Formula & System & Method & Remark & Intrinsic coercive field from the path's steepest slope (forward) [MV/cm] & Intrinsic coercive field from the path's steepest slope (backward) [MV/cm] \\
\hline
wurtzite AlN alloyed with Sr and Zr at 25% and 25% of the cation sites, respectively & stress-free, one quasi-random Al24Sr12Zr12N48 cell, uniform polarization reversal through the layered hexagonal structure & GGA-PBEsol & the same calculation in r2SCAN+rVV10 missed its lab check; real films switch at far lower fields & 25.5 & 16.4 \\